Computed values

Within r2SCAN+rVV10, the reaction Si2H6 → SiH2(SiH3)* + H* (opening one of the surface's Si-Ge bonds) on Cl-terminated Si0.5Ge0.5(100)-(2×1) (one Cl per dimer atom) (1.22 nm² periodic slab model) (remark: not checked against measurements; one random arrangement of the alloy) is found to have a reaction energy to the adsorbed products relative to the separated reactants (annealed surface) of 0.24 eV.